When AgZrSnS$_4$ in Imma is calculated with DFT-r2SCAN, the colour CIELAB (L*) is 58, the colour CIELAB (a*) is 2, the colour CIELAB (b*) is -7 and the colour CIELAB (C*) is 7.

When Ca3In8 in C2/m is calculated with DFT-r2SCAN, the colour CIELAB (L*) is 86, the colour CIELAB (a*) is 0.00, the colour CIELAB (b*) is 0.00 and the colour CIELAB (C*) is 1.

We ran DFT-r2SCAN on Sr2RuRhSi2 in P-4m2 and found that its colour CIELAB (L*) is 66, its colour CIELAB (a*) is 8, its colour CIELAB (b*) is 2 and its colour CIELAB (C*) is 8.

When BaIrAl$_2$ in Cmcm is calculated with DFT-r2SCAN, the colour CIELAB (L*) is 73, the colour CIELAB (a*) is 2, the colour CIELAB (b*) is 5 and the colour CIELAB (C*) is 5.

We ran DFT-r2SCAN on HfRhIn in Cmcm and found that its colour CIELAB (L*) is 77, its colour CIELAB (a*) is 0.00, its colour CIELAB (b*) is 6 and its colour CIELAB (C*) is 6.

When Mn$_6$Si$_2$B in P$\bar{6}$2m is calculated with DFT-r2SCAN, the colour CIELAB (L*) is 77, the colour CIELAB (a*) is 1, the colour CIELAB (b*) is 6 and the colour CIELAB (C*) is 6.

When GdNiAl$_2$ in Cmcm is calculated with DFT-r2SCAN, the colour CIELAB (L*) is 78, the colour CIELAB (a*) is -2, the colour CIELAB (b*) is 4 and the colour CIELAB (C*) is 4.

We ran r2SCAN+rVV10 on Ca$_2$BiAs$_2$ in P4/mbm and found that its colour CIELAB (L*) is 74, its colour CIELAB (a*) is 0.00, its colour CIELAB (b*) is -4 and its colour CIELAB (C*) is 4.